DFT results

r2SCAN ΔSCF predicts that a pair made of a missing As atom and a C-on-As substitution in GaAs (charge +2, atom: As with 4 Ga at 2.39 to 2.50 Å, 4.0 Å from the defect) (remark: such values missed their lab check; one k-point can split like atoms by about 0.3 eV) has a change in arsenic 3d binding energy from its perfect-crystal value of 0.58 eV, an initial-state contribution to the As 3d core-level shift relative to the perfect crystal of 0.60 eV and a final-state term of the As 3d CLS (referenced to the defect-free bulk) of -0.02 eV.
HSE06 ΔSCF predicts that an As atom (bonded to 2 Ga at 2.42 to 2.49 Å and 2 In at 2.64 to 2.66 Å; 4.0 Å from the defect's centre; 7.8 Å into the In0.5Ga0.5As from the interface) at an As vacancy (charge +1; 7.9 Å into the In0.5Ga0.5As from the interface) in a stack of Al₂O₃/In₀.₅Ga₀.₅As(001) stack (cation-terminated substrate) (remark: atoms' shifts narrowly missed their lab check; one small model of the interface; the alloy is an ordered stand-in) has a shift in the arsenic 3d core-electron binding energy from its mean inside the pristine In₀.₅Ga₀.₅As of 0.41 eV.